At the optB88-vdW level, orthorhombic MoWTa2Si8 (#35) shows a N(E) within ~0.4 eV of EF of 0.253 states/eV per atom. At the r2SCAN level, monoclinic TiZrHf6C2N6 (#6) shows a N(E) within ~0.4 eV of EF of 0.283 states/eV per atom. According to PBE, orthorhombic TaScLi2 (#25) has a N(E) within ~0.4 eV of EF of 0.877 states/eV per atom, a GH of 16.33 GPa and a Hill-averaged Young's modulus of 44.34 GPa. According to PBE, cubic TaZr3C4 (#221) has a N(E) within ~0.4 eV of EF of 0.217 states/eV per atom. According to PBE, the Cl_P defect in tetragonal FeLiP (#129) (sublattice concentration 1/8) has a N(E) within ~0.4 eV of EF of 0.441 states/eV per atom. At the PBE level, trigonal Al3NiSc2 (#164) shows a N(E) within ~0.4 eV of EF of 0.394 states/eV per atom. At the LDA level, the O_F defect (1-fold site) in orthorhombic TiCdH3F3 (#47) (doped with 16.7% oxygen) (remark: doubtful) shows a N(E) within ~0.4 eV of EF of 0.074 states/eV per atom. At the r²SCAN+SOC level, a neutral Hf vacancy in Hf2CN (P-3m1) (36-atom cell) shows a N(E) within ~0.4 eV of EF of 0.257 states/eV per atom. At the revTPSS level, the As_Si defect in hexagonal Cu4Zr3Si2 (#189) (doped with 25% arsenic) shows a N(E) within ~0.4 eV of EF of 0.419 states/eV per atom. At the SCAN level, the neutral V_N defect in trigonal WN (#156) (biaxial ε∥ = +1% on (0001), 36 atoms/cell) shows a N(E) within ~0.4 eV of EF of 0.445 states/eV per atom. At the PBE level, Ta4C3N (Fmm2) shows a N(E) within ~0.4 eV of EF of 0.627 states/eV per atom. According to PBEsol, orthorhombic Nb2W2AsP3 (#42) has a N(E) within ~0.4 eV of EF of 0.391 states/eV per atom. At the PBEsol level, the F_N defect (next to 3 Ti and 3 Zr) in trigonal TiZr2N3 (#164) (doped with 8.33% fluorine) shows a N(E) within ~0.4 eV of EF of 0.392 states/eV per atom. According to WC, Pt substituting for Cu (site 2 of 2) in Ti3Cu2Al2 (I4mm) (25% Pt) has a N(E) within ~0.4 eV of EF of 0.755 states/eV per atom. According to optB88-vdW, a neutral H interstitial in WMo2C3 (P-6m2) (24-atom cell) has a N(E) within ~0.4 eV of EF of 0.174 states/eV per atom. According to PBEsol, cubic ordered Hf0.75Zr0.25N (#221) has a N(E) within ~0.4 eV of EF of 0.305 states/eV per atom, a GH of 168.0 GPa, a Hill-averaged Young's modulus of 420.5 GPa, a max. Γ phonon freq. (computed cell) of 528.2 cm-1, a HfN–ZrN mixing energy (Fm-3m endmembers as reference) of 0.359 meV atom⁻¹ and a ν_VRH of 0.251. At the WC level, Ba2FeTaO6 (P4/mmm) shows a N(E) within ~0.4 eV of EF of 0.194 states/eV per atom, a spin polarization near the Fermi level of -43.80 % and a maximum spin magnetic moment on a single atom of 3.334 μB. According to PBE, the Na_Zr defect in hexagonal ordered Hf0.25Zr0.75 (#194) (doped with 8.33% sodium) has a N(E) within ~0.4 eV of EF of 0.978 states/eV per atom. At the PBEsol level, Cd substituting for V in CuVSSe (Pmm2) (12.5% Cd) shows a N(E) within ~0.4 eV of EF of 0.432 states/eV per atom, a spin polarization near the Fermi level of 93.98 %, a net μ_spin per cell of 13 μB and a maximum spin magnetic moment on a single atom of 1.806 μB. According to PBE, tetragonal Sn4PdFe (#97) has a N(E) within ~0.4 eV of EF of 0.577 states/eV per atom, a spin polarization near the Fermi level of -24.93 % and a maximum spin magnetic moment on a single atom of 1.470 μB. According to RPBE, the As_P defect (next to 3 Zn and 6 Zr) in trigonal ZnZrP (#157) (sublattice concentration 1/9) has a N(E) within ~0.4 eV of EF of 0.532 states/eV per atom. At the PBE level, Al substituting for Si in Si4Ge3C (P-43m) (1 in 16) (remark: doubtful) shows a N(E) within ~0.4 eV of EF of 0.170 states/eV per atom. According to PBEsol, a neutral Ta vacancy in HfTaC2 (R-3m) (28-atom cell) has a N(E) within ~0.4 eV of EF of 0.239 states/eV per atom. At the LAK level, tetragonal Pd2BaNSb (#99) shows a N(E) within ~0.4 eV of EF of 0.536 states/eV per atom.